Computed values

According to HSE06, C₁₅H₁₄Cl₂ (space group P-1) has a calculated least direct gap of 4.47 eV and a calculated band gap with spin-orbit coupling of 4.47 eV.

At the HSE06 level, C₂₈H₂₂Cl₂N₂ (space group P-1) shows a calculated least direct gap of 2.17 eV and a calculated band gap with spin-orbit coupling of 1.92 eV.

At the HSE06 level, C₅H₇N₂O₃PZn (space group P2₁/c) shows a calculated least direct gap of 4.05 eV and a calculated band gap with spin-orbit coupling of 4.03 eV.

According to HSE06, Cs2RbInO3 (space group C2/m) has a calculated least direct gap of 3.57 eV and a calculated band gap with spin-orbit coupling of 3.57 eV.